Within DFT (r2SCAN), amorphous Hf0.46La0.34Al0.2O1.44N0.2 (remark: a learned potential made the glass) is found to have a static k value of 20.398.

Within r2SCAN+rVV10, amorphous Ga2O3-HfO2 (33.3 mol% Ga2O3, balance HfO2) (remark: a learned potential made the glass; this method failed its lab check; its conductivities tend to be low) is found to have an Allen–Feldman thermal conductivity κ_AF at T = 600 K of 0.939 W/mK.